Simulation summary

compound & symmetry & case & theory & remark & result \\
\hline
CuZn & Pm-3m & in tension along [111], other stresses relaxed & r²SCAN & past the first instability in r2SCAN & minimum phonon frequency over q-points commensurate with a small supercell at a tensile strain of 5% (excluding acoustic modes at Γ, imaginary given as negative) -0.69 THz; minimum phonon frequency over q-points commensurate with a small supercell at a tensile strain of 10% (excluding acoustic modes at Γ, imaginary given as negative) -1.37 THz; minimum phonon frequency over q-points commensurate with a small supercell at a tensile strain of 15% (excluding acoustic modes at Γ, imaginary given as negative) -1.81 THz \\
a bilayer of PtSSe (S-Pt-Se from the bottom) on PtS2 midway between AbC AbC and AbC BcA stacking & - & sites lettered from the bottom, anions in capitals, strained to a common lattice & rev-vdW-DF2 & not checked against measurements & Δφ (electrostatic potential in vacuum, above minus below) 690.3 mV \\
non-crystalline In–Ga–Zn oxide with [In]:[Ga]:[Zn] = 1:4:1 & - & O atom (bonded to 1 In and 3 Ga; 2.94 Å from the defect) at an O vacancy holding one H (charge -1; as H on metal; the missing O was bonded to 1 In and 2 Ga; nearest metals In at 1.8 Å, Ga at 1.8 Å, Ga at 2.4 Å, Ga at 3.2 Å and Ga at 3.3 Å) & r²SCAN & such values missed their lab check; a learned potential made the glass; metals trap two of the electrons, and in HSE06 such forms are almost never as stable as charge +1 & C_Q(¹⁷O) 3.90 MHz; electric field gradient asymmetry parameter 0.36 \\
oxidation of the In–As bond in the InAs cluster model In(OH)2(H2O)-AsH2 by H2O2 in aqueous solution & - & 1 further explicit water, etchant at 1 mol/L, a second alternative to the lowest path found, multistep oxidation & PBE0-D3(BJ)/SMD//B3LYP-D4 & this method missed its lab check; the metal has fewer neighbors than in many solids, so may react far more easily than its film; the metal may hold too few waters; ωB97M-V's barriers on metals are below measured ones & activation free energy at 25 °C (largest rise from the reactants or any earlier minimum) 126.1 kJ/mol \\